Simulation summary

- decomposition of adsorbed Rh(CH$_2$CHCH$_2$)(CH$_2$CHCH) to adsorbed Rh(CH$_2$CHCH$_2$) and adsorbed CH$_2$CHCH on the Rh(211) surface: harmonic transition-state theory on RPBE//rev-vdW-DF2 (remark: the saddle has no imaginary mode on a rigid slab) log10 of the forward rate constant in s⁻¹ (200 °C) 11.0, log10 of the forward rate constant in s⁻¹ (300 °C) 11.3, log10 of the forward rate constant in s⁻¹ (400 °C) 11.5, log10 of the backward rate constant in s⁻¹ (300 °C, per site at unit coverages) 11.0